DFT results

Crystal & Space group & Case & Functional & A_iso(¹³C) [MHz] & b(¹³C) (where A∥ = a + 2b) [MHz] & Site spin magnetisation (Voronoi-cell integration) [electrons] \\
\hline
3C-SiC & F-43m, No. 216 & Mn atom occupying a Si lattice site (Mn_Si), 3C polytype, charge -2, spin 5/2, about Td symmetry, nucleus: C with 4 Si at 1.88 to 1.90 Å, 3.61 Å from the atom with the most spin, mean of 12 alike & DD-PBE0 on HSE06 geometries & 0.29 & 0.36 & 0.005 \\